Formula  Case  Functional  Remark  Result
gaseous CuI  name: copper monoiodide  ωB97M-V//ωB97X-D3(BJ)  -  Cu 4s share of the extra electron's orbital in the relaxed anion 70 %; I 5p share of the extra electron's orbital in the relaxed anion 14 %; share of the extra electron's orbital in the relaxed anion that lies outside the free atoms' occupied shells 11 %; root-mean-square radius of the extra electron's orbital in the relaxed anion 2.4 Å
gaseous Cu(NMe2)  name: (dimethylamido)copper  ωB97M-V//ωB97X-D3(BJ)  -  Cu 4s share of the extra electron's orbital in the relaxed anion 65 %; N 2p share of the extra electron's orbital in the relaxed anion 8 %; Cu 3d share of the extra electron's orbital in the relaxed anion 5 %; N 2s share of the extra electron's orbital in the relaxed anion 4 %; share of the extra electron's orbital in the relaxed anion that lies outside the free atoms' occupied shells 16 %; root-mean-square radius of the extra electron's orbital in the relaxed anion 2.4 Å
gaseous CuCl(NMe3)  name: chloro(trimethylamine)copper  ωB97M-V//ωB97X-D3(BJ)  the ion is at best metastable  Cu 4s share of the extra electron's orbital in the relaxed anion 69 %; Cl 3p share of the extra electron's orbital in the relaxed anion 5 %; share of the extra electron's orbital in the relaxed anion that lies outside the free atoms' occupied shells 17 %; root-mean-square radius of the extra electron's orbital in the relaxed anion 2.6 Å